First-principles data

| compound | space group | case | theory | remark | result |
|---|---|---|---|---|---|
| CaMgNb2B8 | Immm | - | BEEF-vdW | - | V/N 10.0 Å3/atom |
| H2SO4 | C2/c, no. 15 | at 3 GPa | DD-r²SCANH | - | computed direct gap Eg,dir 11.92 eV |
| ordered BaSe0.8Te0.2 | Immm, no. 71 | - | DFT (PBEsol) | - | reciprocal of the direction-averaged inverse hole effective mass 0.476 m_e; Hill shear modulus 21.56 GPa; VRH Young's modulus 54.43 GPa; Poisson's ratio νH in the Hill approximation 0.262; polycrystalline longitudinal sound velocity 3.603 km/s |
| CaMgAu2 | P4/mmm, no. 123 | [100]–[001] shear strain: +3.6% | vdW-DF | without LO-TO splitting | highest optical phonon frequency at Γ 226 1/cm |
| C3GeSi10 | R3m | - | r2SCAN meta-GGA | - | heat of formation 0.36 eV atom⁻¹ |
| Zr2PtS4Se2 | P3m1, no. 156 | - | rVV10 | doubtful: the gap is so narrow that the bands may be inverted | electron band mass 0.71 m_e |
| TaV2C2 | R-3m, no. 166 | - | optB88-vdW | - | heat of formation -0.62 eV atom⁻¹ |
| MgCd2ZnSe4 | Pm, no. 6 | at 0.5 GPa | r2SCAN meta-GGA | - | lowest ω_opt(Γ) (< 0 if imaginary) 33.20 1/cm; relative permittivity εr (electronic contribution, averaged over directions) 5.718; static refractive index n(0) averaged over directions 2.391 |
| ordered Ba0.2Ca0.8Te | C2/m, no. 12 | - | HSE06 hybrid DFT | - | computed band gap Eg 2.15 eV |
| Nb2MoZn | P4/mmm | -2.25% uniaxial strain along [110], other dimensions held | rSCAN | - | density of states within about 0.2 eV of the Fermi energy 0.450 states/eV per atom |
| Ga2AlN3 | P31m, no. 157 | - | DFT (PBEsol) | - | lowest ω_opt(Γ) (< 0 if imaginary) 156.1 1/cm; average lattice thermal conductivity at 300 K 118.0 W/(m K); κL perpendicular to c at 300 K 120.6 W/(m K); c-axis component of the lattice thermal conductivity tensor at 300 K 112.9 W/(m K); average lattice thermal conductivity of the isotopically pure crystal at 300 K 125.7 W/(m K) |
| SnCN2 | P63/mmc, no. 194 | - | r2SCAN meta-GGA | - | crystallographic density Dx 4.011 g/cm^3; average nearest-neighbor distance ⟨dNN⟩ 1.569 Å; cell length a 3.896 Å; c-axis lattice parameter 9.997 Å; average distance from the Sn site to its 6 nearest neighbors 2.583 Å |